cubic In2CuS4 in Fd-3m
functional: DFT-r2SCAN
mean Bader basin volume V_Bader of Cu: 14.1 Å^3
mean Bader basin volume V_Bader of In: 14.8 Å^3
mean Bader basin volume V_Bader of S: 25.5 Å^3

Tl4TeSe5 in I4/m
functional: r2SCAN+rVV10
DOS at the Fermi level: 0.53 per eV per atom

monoclinic Zn3CuZr in P2_1/m
functional: DFT-r2SCAN
4d-projected local density of states at the Fermi level per eV per zirconium atom: 1.21
3d-projected local density of states at the Fermi level per eV per copper atom: 0.096
3d-projected local density of states at the Fermi level per eV per zinc atom: 0.013

triclinic BeLiH3 in P-1
functional: DFT-r2SCAN
E_above_hull: 1 meV per atom
E_coh: 2.75 eV atom⁻¹
volumetric mass density: 0.78 g/cc

tetragonal AgY2Ge2 in P4/mbm
functional: DFT-r2SCAN
4d-projected local density of states at the Fermi level per eV per yttrium atom: 0.76
4d-projected local density of states at the Fermi level per eV per silver atom: 0.095
4s-projected local density of states at the Fermi level per eV per germanium atom: 0.013
4p-projected local density of states at the Fermi level per eV per germanium atom: 0.24

tetragonal PbBa5P2 in I4/mcm
functional: r2SCAN + spin-orbit coupling
electronic band gap at the r2SCAN+SOC level: 0.00 eV

rhombohedral CuK3Cs2Sb2 in R-3m
functional: r2SCAN+rVV10
V/N: 37.7 Å^3/atom

CaPd2Ga2 in I4/mmm
functional: DFT-r2SCAN
mean Bader basin volume V_Bader of Ca: 14.1 Å^3
mean Bader basin volume V_Bader of Pd: 21.4 Å^3
mean Bader basin volume V_Bader of Ga: 18.3 Å^3

Y8Au3Te4Se in R-3m
functional: r2SCAN+rVV10
5p orbital population per Te atom (occupied states): 4.6
band center ε_5p − E_F of occupied Te states: -3.92 eV
4p orbital population per Se atom (occupied states): 4.6
band center ε_4p − E_F of occupied Se states: -4.60 eV

tetragonal SnAuTi2 in P4/mmm
functional: DFT-r2SCAN
EFG tensor eigenvalue V_zz for Ti: -2.27 ×10²¹ V/m²
(V_xx − V_yy)/V_zz at the Ti site: 0.54
Ti NQCC (absolute value): 13.6 MHz
highest Ti NQR frequency: 2.82 MHz
EFG tensor eigenvalue V_zz for Sn: -17.1 ×10²¹ V/m²
(V_xx − V_yy)/V_zz at the Sn site: 0.00

orthorhombic Cu2PtIr3B3 in Amm2
functional: DFT-r2SCAN
real dielectric function ε_1(633 nm): 1.7
imaginary dielectric function ε_2(633 nm): 21

orthorhombic SnLaSb in Cmcm
functional: r2SCAN+rVV10
V/N: 29.1 Å^3/atom

Ca2ZnSb2 in P21/c
functional: r2SCAN+rVV10
electron band mass: 0.54 m0

tetragonal Pa2N2Po in I4/mmm
functional: DFT-r2SCAN
EFG tensor eigenvalue V_zz for N: 0.34 ×10²¹ V/m²
(V_xx − V_yy)/V_zz at the N site: 0.00
N NQCC (absolute value): 0.167 MHz
highest N NQR frequency: 0.125 MHz
EFG tensor eigenvalue V_zz for Po: 0.60 ×10²¹ V/m²
(V_xx − V_yy)/V_zz at the Po site: 0.00

Ti5NbC3 in C2/m
functional: DFT-r2SCAN
ħω_p: 3.12 eV
Fermi velocity v_F (rms): 2.97 ×10⁵ m/s
ρλ: 16.1 ×10⁻¹⁶ Ω m²
ω_p,min: 2.87 eV
ħω_p (max): 3.34 eV
ρλ product along the best axis: 13.7 ×10⁻¹⁶ Ω m²

LaPuO5 in C2/c
functional: r2SCAN shifted to the HSE06 gap
refractive index at 589 nm at 3° to the c axis: 2.22
refractive index at 589 nm nearly parallel to a*: 2.25
n (E ∥ b, λ = 589 nm): 2.37